DFT results

DFT-LDA gives RbKAu2C4 (space group P-4m2) a volume per atom of 23.2 Å^3/atom.